DFT results

Crystal  Symmetry  Functional  Real part of the dielectric function at 633 nm  Imaginary permittivity ε″ at 633 nm
MgRh4Zn2Zr  P4/mmm  r2SCAN  1.9  24